Computed values

| compound | system | functional | remark | initial-state ΔBE(O 1s) vs. the O mean in the defect-free film [eV] | initial-state oxygen 1s core-electron binding energy minus that of the same atom without the defect [eV] |
|---|---|---|---|---|---|
| low-density a-InGaZnO4 (ρ = 5.24 g/cm³) | O atom (bonded to 1 In, 1 Ga and 1 Zn; to 1 In and 2 Ga without the defect; 3.10 Å from the defect) at an O vacancy holding two H (charge +2; as one H on metal and a hydroxyl; the missing O was bonded to 2 Ga and 1 Zn; nearest metals Ga at 1.7 Å, Ga at 1.9 Å, In at 4.0 Å, Ga at 4.0 Å and Zn at 4.2 Å) | r2SCAN meta-GGA | not checked against measurements; a learned potential made the glass; without the cell's charged background, about 0.2 eV higher per unit of positive charge; with the core hole its sign may differ | -0.28 | -0.30 |